crystal	symmetry	system	theory	remark	directionally averaged hole effective mass (harmonic mean) [m_0]
MgGaAlSe4	I-4	at 1 GPa	DFT (LDA)	-	0.384
TaSbMo<sub>2</sub>O<sub>11</sub>	R3m	-	r2SCAN+rVV10	-	2.411
InAlN<sub>2</sub>	P-6m2	external pressure of 8 GPa	DFT-r2SCAN	-	0.599
wurtzite-derived zinc silicon nitride	-	-3% [001] uniaxial strain, lateral dimensions fixed	GLLB-SC	-	1.198
LaLuO<sub>3</sub> (lanthanum lutetium oxide)	C2/m	ε_[100] = +1%, uniaxial	DFT-PBEsol	doubtful	2.071
Li2Al2SiGe3O12	P1	-	RPBE	-	2.443
MgSn<sub>2</sub>ZnO<sub>4</sub>	P4mm	-	rVV10	-	0.741
B3Sb2As	Imm2	-1.5% biaxial strain in the (001) plane	TASK	-	0.180